Within PBEsol on r²SCAN geometries, Cu interstitial at the (111) ISF in SZn (space group #216) (q = +1) (remark: not checked against measurements) is found to have a minimum segregation energy over sites in the planar fault, for the side of the polar fault on which the defect has the lower energy, negative if bound to the fault of 0.123 eV and a dopant segregation energy at the most favorable site near the fault, taken from the side of the polar fault with the lower dopant energy, negative values meaning segregation is favored of -0.002 eV.
Boron interstitial at a coherent twin boundary (CTB) lying on (111) in Al (space group #225) was studied in RPBE on rescaled r²SCAN geometries (VASP) (remark: not checked against measurements), where its ΔE_seg, most favourable site in the fault, negative values favouring segregation equals -0.236 eV.
Within PBEsol on r²SCAN geometries, Fe_Os at the (0001) I2 stacking fault in Os (space group #194) (remark: not checked against measurements; this method finds another magnetic state) is found to have an E_seg at the site nearest the fault plane, negative for binding of 0.022 eV.
Within BEEF-vdW on rescaled rev-vdW-DF2 geometries, one Pd-for-Si substitution 1.5 Å deep in IrSi(011) with Si termination (axis convention b < a < c) (remark: the same calculation in rev-vdW-DF2 missed its lab check on pure metals; a whole plane shifted sideways, so it may depend on the slab's size; reference state: a whole plane shifted sideways, so it may depend on the slab's size) is found to have a segregation energy relative to the equivalent site 4.5 Å below the surface (negative if this site is favored) of -0.46 eV.